DFT results

Calculations on the reaction Al(EtCp)(CH3)2* → Al(EtCp)(CH3)* + CH3* on Al-terminated Ni2Al3(10-11) with r2SCAN+rVV10//rev-vdW-DF2 (remark: the same calculation in rev-vdW-DF2 missed its lab check; an adsorbate's ring lies on the surface, and has nearly left its metal; the saddle has no imaginary mode on a rigid slab; the saddle is mainly another motion than the bond's breaking; further bonds break past the saddle) yield an E$_{TS}$ − E$_{IS}$, with the adsorbed reactant as initial state of 0.23 eV.
Calculations on the reaction Br(g) → Br(surface) on Br adsorbed on clean W(110), coverage 1.2 nm⁻² (0.85 nm² cell) with RPBE//r2SCAN+rVV10 (remark: r2SCAN+rVV10 missed its lab check) yield a mean energy of reaction for building up this coverage from zero of -3.27 eV.
Calculations on O-doped AlP (F-43m, 7.6×10²⁰ cm⁻³, 3.12% of P sites substituted) (periodic array of neutral dopants, at the undoped r2SCAN lattice, site symmetry 3m, no spin-orbit coupling) with LAK on r2SCAN geometries (remark: not checked against measurements) yield a ΔE on doping of the lowest split CBM level (minority spin) of -0.248 eV, a spectral weight of the lowest level of the split conduction band edge (minority spin) of 20 %, a doping-induced conduction-band-edge shift ΔE$_{c}$ for the second-lowest split component (minority spin) of 0.044 eV, a spectral weight of the second-lowest CBM-derived level (minority spin) of 65 %, a minority-spin doping-induced shift of the third-lowest split conduction band edge level of 0.443 eV and a minority-spin weight of the third-lowest level split from the CBM of 13 %.
Calculations on the complex formed by Mg incorporated on the Si sublattice and Si on the C site in 4H-silicon carbide (4H polytype, charge -1, spin 1/2, on the quasi-cubic site of C and the quasi-cubic site of Si, about C3v symmetry, nucleus: Si with 4 C at 1.90 to 1.91 Å, 3.26 Å from the atom with the most spin) with DD-PBE0 on HSE06 geometries (remark: the isotropic part lacks core polarization) yield a Si-29 contact hyperfine constant of -24.6 MHz and an anisotropic ²⁹Si hyperfine constant b (A∥ = a + 2b) of -0.25 MHz.
With TASK, we obtain for interstitial-type O defect near the boundary of non-crystalline HfO$_{2}$ on non-crystalline Al$_{2}$O$_{3}$ (4.4 Å into the amorphous HfO2 from interface 2, bonded to 1 Hf + 2 O at charge +2, bonded to 3 Hf at charge -2) (remark: one site in one model; shallow levels aren't counted) a stable defect charge at E$_{F}$ − E$_{V}$ = 0, with E$_{V}$ that of a-HfO$_{2}$ of 0.00 e and a stable charge q with the Fermi energy at the amorphous HfO$_{2}$ conduction-band edge of -2 e.
With RPBE, we obtain for a regular Al-O bond near the interface of amorphous Al2O3 on β-Ga2O3(-201) (1.1 Å into the amorphous Al2O3 from interface 2, total charge 0, reaction: Al-O + H2 → Al-H + H-O) (remark: one path at one site in one model; not checked against measurements) an E$_{TS}$ − E$_{IS}$ of 1.20 eV, an energy of the transition state relative to the final state of 0.03 eV and a reaction energy of 1.17 eV.
Calculations on the Co-H pair (Co on Cu's site and interstitial H) in Cu (Fm-3m) (108-site supercell, 1.63 Å apart, sharing 3 host neighbours, H beside 3 Cu) with r2SCAN yield a shortest hydrogen-copper distance of 1.64 angstrom.
Calculations on the band of the antisymmetric C-H stretch of CH3 bonded to Al (2 modes per cell) at the reacting site after the step O-H* + O-AlMe2* → (O)2AlMe* + CH4 (earlier: AlMe3 monomer binds at O-H and loses Me as CH4) on amorphous InGaZnO$_{4}$ with 6.9 OH/nm² (1.2 nm² cell) with rev-vdW-DF2 (remark: such values missed their lab check in r2SCAN+rVV10; one small patch, and a learned potential made the glass; the product may have lower forms) yield an intensity-weighted band center in the harmonic approximation of 3000 cm^-1.
With PBE0-D3(BJ)//ωB97X-D3(BJ), we obtain for the gas-phase dissociative ionization e⁻ + NbF4(NHtBu) → NbF4 + NHtBu⁺ (rearranged) + 2 e⁻ (remark: not checked against measurements) a thermodynamic threshold (T = 0 K) of 8.17 eV.
With PBE0-D3(BJ)/SMD//B3LYP-D4, we obtain for silicon–carbon bond cleavage by H$_{3}$PO$_{4}$ under aqueous conditions for SiC or SiCO modeled as the cluster Si(OH)$_{2}$F-CH$_{2}$SiH$_{3}$ (3 further explicit waters, etchant at 1 mol/L, associative path) (remark: this method missed its lab check) a G(reactant complex) − G(separated reactants) at 25 °C of 16.8 kJ mol⁻¹, a Gibbs free energy change at 25 °C from the separated reactants to transition state 1 (Si-O bond-forming step) of 43.9 kJ mol⁻¹, a Gibbs energy of the addition intermediate at 25 °C measured from the isolated reactants of 40.6 kJ mol⁻¹, a Gibbs free energy change from the separate reactants to transition state 2 (Si–C bond rupture with 2 H transfers) at 25 °C of 150.3 kJ mol⁻¹ and a relative free energy of the product complex (PC) at 25 °C, with the sum of the isolated reactants set to zero of -50.7 kJ mol⁻¹.
With HSE06-D3(BJ)//r2SCAN+rVV10, we obtain for the reaction Be (adatom) + Ga (top layer) → Be (top layer) + Ga (adatom) (an adatom's exchange into the top layer) on clean (110)-oriented GaP surface (1.25 nm² cell) (remark: not checked against measurements) a ΔE$_{rxn}$ of -1.36 eV.
With r2SCAN+rVV10//rev-vdW-DF2, we obtain for the reaction Ni(iPr-amd)2* → Ni(CH3CH(CH2)NC(CH3)NCH(CH3)CH3)(iPr-amd)* + H* on Al/Ni-terminated NiAl(110) precovered with 0.6 iPr-amd per nm² (1.64 nm² cell, iPr-amd: N,N'-diisopropylacetamidinate) (remark: the same calculation in rev-vdW-DF2 missed its lab check on clean surfaces' barriers; the layer rearranges into a higher form than its reference, and a lower one may exist) an E$_{TS}$ − E$_{IS}$, with the adsorbed reactant as initial state of 0.97 eV.